Calculated properties

Y5Ag2In (I4/mcm)
functional: r²SCAN
density of states within about 0.4 eV of the Fermi level: 1.109 states/eV per atom

MgPtIn (I4mm, tetragonal), (110) slab, t_film = 14.7 Å
functional: r²SCAN
surface energy: 0.75 J/m2

ordered Ta0.25Nb0.75As0.5P0.5 (C2, monoclinic), neutral As-site vacancy (V_As) (site 1 of 2), supercell size: 32 atoms
functional: r²SCAN
density of states within about 0.4 eV of the Fermi level: 0.350 states/eV per atom

IrAsTe (P213)
functional: vdW-DF2
volume: 22.7 Å³/atom

Ga3S4 (I41/amd), neutral H interstitial, 28-atom cell
functional: PBEsol
largest shift of a host atom: 0.434 Å

ZrCu2In (Fm-3m), (110) surface, 6.7 Å film
functional: HSE06
work function: 4.43 eV

CuIrS2 (P2/m, monoclinic)
functional: MACE-MPA-0 (machine-learned potential)
shear modulus (Hill average): 42.10 GPa
Young's modulus (Hill average): 111.6 GPa
Poisson's ratio (Hill average): 0.326
longitudinal speed of sound in a polycrystal: 4.589 km/s
transverse speed of sound in a polycrystal: 2.331 km/s
elastic Debye temperature: 301.7 K

CeNi2Al3 (P6/mmm), K substituting for Ce, 1 in 6
functional: MS1
remark: doubtful: it includes the strain energy of another functional's geometry
substitution energy: 3.94 eV